Computed values

compound, space group, case, method, remark, enthalpy of formation [eV atom⁻¹], observed
W₃Ge₂Si₄, C2/m, -, r²SCAN, -, -0.1, -
Cr3Si-type Nb₃Sb, -, -, rSCAN, -, -0.4, -
Zn₂PBr, P2, -, SevenNet-l3i5 (machine-learned potential), -, -0.4, -
In3Al2GaSb6, C2, -, PBEsol, -, -0.1, -
PbSb2O6-type SrSb₂O₆, -, -, SevenNet-l3i5 (machine-learned potential), -, -1.9, -
Mg₃Cu₅, C222, -, PET-OMAD-S (machine-learned potential), -, 0.0, -
chalcopyrite CdGeAs₂, -, -, MS2, doubtful: it includes the strain energy of another functional's geometry, -0.1, "formation enthalpy -64.8 kJ/mol, or -0.168 eV/atom"
ordered PbGe₀.₅Si₀.₅O₄, Pmmm, -, MACE-MPA-0 (machine-learned potential), -, -1.4, -
HfSTe, P3m1, "ultrathin sheet, 1-layer", MACE-MPA-0 (machine-learned potential), doubtful: it includes the strain energy of another functional's geometry, -1.2, -
FeSi-type RuSi, P213, -, PBEsol, doubtful: it includes the strain energy of another functional's geometry, -0.7, RuSi (phase not stated): formation enthalpy -67 kJ/mol (298 K)
beta-NaFeO2-type LiInSe₂, -, -, r²SCAN, -, -1.1, -
ordered In₀.₅Ga₀.₅As₀.₅Sb₀.₅, R3m, -, LDA, -, -0.1, -